## TiSn₃Se₈ (C2/m, No. 12), (100) plane strained biaxially by +2%, remaining dimensions unchanged
PBE+D3(BJ) results
N(E) within ~0.4 eV of E_F: 0.290 states/eV per atom
elastic strain energy: 7.337 meV/atom
average in-plane stress (σ_xx + σ_yy)/2 (tensile > 0): 2.409 GPa

## Zr₃Al₃C₅ (P6₃/mmc, No. 194)
LAK results
N(E) within ~0.4 eV of E_F: 0.083 states/eV per atom

## CoNiSi₄ (C2/m, No. 12), ε_[001] = +3%, uniaxial
DFT-r2SCAN results
N(E) within ~0.4 eV of E_F: 0.179 states/eV per atom

## Nb₅N₆ (P6₃/mcm, No. 193)
revPBE results
remark: doubtful
N(E) within ~0.4 eV of E_F: 0.291 states/eV per atom